At the r²SCAN level, VTi4 in P-1, #2 shows a bulk modulus K of 111 GPa.